- K2MgGeSe4 in I-42m, +2.4% biaxial strain in the (110) plane: HSE theoretical band gap 2.88 eV
- AsF5ORb2 in I4mm, +0.5% biaxial strain in the (110) plane: SevenNet-l3i5 (machine-learned potential) volume 19.1 Å³ per atom